{"compound": "Cu2Co3O8", "space_group": "P-1", "method": "r²SCAN+U", "density [g/cm³]": 6.12}